crystal & symmetry & system & functional & remark & result & measured \\
\hline
thortveitite (scandium disilicate) & - & - & r2SCAN & - & largest principal value of the lattice thermal conductivity tensor at 300 K calculated with the r²SCAN functional 9.84 W m⁻¹ K⁻¹ & - \\
Mo5GaC2 & Immm & (013) surface & r2SCAN & - & surface energy σ 2.5 J/m2 & - \\
CaAgAs & P$\bar{6}$2m & - & r2SCAN & - & heat of formation -0.9 eV/atom & - \\
CrThN$_{2}$ & P4/nmm & - & r2SCAN & - & heat of formation -1.1 eV/atom & - \\
ScCrC$_{2}$(10$\bar{1}$2) surface & P6$_{3}$/mmc & - & r2SCAN & - & surface energy σ 2.1 J/m2 & - \\
Ga4Al2O9 & C2/m & - & r²SCAN with independent particles and HSE06's gap, at 589 nm & - & optical birefringence at λ = 589 nm (provided ħω is below the direct bandgap) 0.020; refractive index n at 589 nm (below the direct band gap) 1.82 & - \\
ScTi$_{4}$N$_{5}$ & C2/m & - & PBEsol with the coupling to phonons & - & electronic specific heat coefficient γ 12.85 mJ/(mol K²) & - \\
TaW$_{2}$ & I4/mmm & spin-orbit: if heavy & Ziman's formula (on r²SCAN's electron-phonon coupling, with PBEsol's spin-orbit correction) & - & temperature coefficient of the phonon-limited resistivity at 300 K (r2SCAN, with any spin-orbit correction) 0.367 % per K & - \\
Li$_{2}$TeCl$_{6}$ & P$\bar{3}$1m & - & DD-r²SCANH with spin-orbit coupling & - & E$_{g}$^dir − E$_{g}$ (DD-r2SCANH) 0.00 eV & - \\
Hf$_{2}$TiO$_{6}$ & Pbcn & - & r²SCAN+rVV10 & - & bulk modulus B 135 GPa & - \\
AgMg$_{2}$AlTe$_{4}$ & I$\bar{4}$2m & - & G0W0 from r²SCAN (with r²SCAN's spin-orbit coupling added) & - & theoretical minimum direct band gap (G0W0+SOC) 2.99 eV; theoretical E$_{g}$,dir − E$_{g}$ (G0W0+SOC) 0.00 eV & - \\
nitratine (NaNO3) & R-3c & - & r2SCAN & - & theoretical density 2.32 g/cc; formation energy with respect to competing phases -249 meV atom⁻¹; cohesive energy 3.88 eV/atom & density 2260 kg/m³ (solid), cohesive energy 1795.4 kJ/mol, or 3.7216 eV per atom (enthalpy of atomisation at 298 K) \\
BaAu2GeSe4 & I222 & - & r2SCAN & - & electronic contribution to the dielectric constant 7.39 & - \\
GaCr$_{4}$Se$_{8}$ & F$\bar{4}$3m & - & r2SCAN & - & TD-DFT optical penetration depth δ$_{p}$ at λ = 30.4 nm 122.9 nm; TD-DFT optical penetration depth δ$_{p}$ at λ = 58.4 nm 17.5 nm; reflectivity at 30.4 nm (TDDFT) 0.13 %; reflectivity at 58.4 nm (TDDFT) 9.1 %; ratio of the absorption depth at 30.4 nm to that at 58.4 nm 7.0 & - \\
Sr2ZnWO6 & I4/m & (101) surface & r2SCAN & may be polar & surface energy σ 1.7 J/m2 & - \\
HfTiN & Cmmm & - & r2SCAN & - & heat of formation -1.4 eV/atom & - \\